Crystal & Symmetry & Method & Remark & Result & observed \\
\hline
1L-MoTe$_{2}$ contacted by Ti$_{3}$C$_{2}$Cl$_{2}$ & - & r2SCAN+rVV10 with HSE06 band edges & this method failed a lab check: a barrier's change between two contacts, against spectra & electron barrier 0.881 eV; hole barrier 0.495 eV & - \\
Hg$_{4}$InGa$_{7}$O$_{16}$ & Pmc2$_{1}$ & HSE06 & - & computed band gap 2.83 eV & - \\
palladium(110)/cadmium telluride (110) Schottky contact & - & r2SCAN+rVV10 with HSE06 band edges & this method failed a lab check: a barrier's change between two metals on one substrate & electron barrier 0.198 eV; hole barrier 1.09 eV & Pd on CdTe: Schottky barrier for electrons = 0.86 eV (300 K, n-type) \\
Pnma NdScO3(001) on Fd-3m ZnGa2O4(110) & - & r2SCAN+rVV10 with HSE06 band edges & 4f levels left out & valence offset (film less substrate) 0.338 eV; conduction offset (film less substrate) 2.04 eV & - \\
barium stannate (100)/magnesium antimonate (001) heterojunction, coincidence cell 2 & - & r2SCAN+rVV10 with HSE06 band edges & - & valence offset (film less substrate) 0.318 eV; conduction offset (film less substrate) -0.370 eV & - \\
cadmium chloride (0001)/ε-GaSe(0001) heterojunction & - & r2SCAN+rVV10 with HSE06 band edges & - & valence offset (film less substrate) -3.38 eV; conduction offset (film less substrate) -0.300 eV & - \\
ScAlO3 perovskite & Pnma & r²SCAN & - & magnetic moment 0.00 μB per atom & - \\
P-6m2 MoP(10-11) on R-3c Al2O3(0001) & - & r2SCAN+rVV10 with HSE06 band edges & this method failed a lab check: a barrier's change between two metals on one substrate & electron barrier 4.67 eV; hole barrier 3.53 eV & - \\
indium oxide (110)/bismuth germanate (110) heterojunction & - & r2SCAN+rVV10 with HSE06 band edges & - & valence offset (film less substrate) -0.782 eV; conduction offset (film less substrate) -2.76 eV & - \\
In0.5625Ga0.4375As/In0.625Al0.375P on InP(001) & - & HSE06 with spin–orbit coupling & - & electron barrier from the first layer into the second 0.826 eV; hole barrier from the first layer into the second 0.510 eV; computed first layer's gap 0.601 eV; computed second layer's gap 1.94 eV & - \\
potassium magnesium fluoride (110)/SrAu$_{2}$O$_{4}$(110) heterojunction & - & r2SCAN+rVV10 with HSE06 band edges & - & valence offset (film less substrate) -3.70 eV; conduction offset (film less substrate) 2.97 eV & - \\
hexagonal copper(I) iodide (10$\bar{1}$0)/Bi$_{2}$Se$_{3}$O$_{10}$(100) heterojunction & - & r2SCAN+rVV10 with HSE06 band edges & - & valence offset (film less substrate) 3.90 eV; conduction offset (film less substrate) 1.80 eV & - \\
hexagonal gallium nitride (11$\bar{2}$0)/silver gallium telluride (101) heterojunction & - & r2SCAN+rVV10 with HSE06 band edges & - & valence offset (film less substrate) -1.28 eV; conduction offset (film less substrate) 0.866 eV & - \\
BeTiN$_{2}$ & Pna2$_{1}$ & HSE06 & - & computed least direct gap 3.56 eV & - \\
PtGeSe(010)/strontium titanate (100) stack & - & r2SCAN+rVV10 & - & work of separation 0.514 J/m²; shortest distance across 2.73 Å; interface dipole -0.0621 eV & - \\
indium phosphide (110)–titanium digermanide interface & - & r²SCAN & - & interface energy 0.733 J/m² & - \\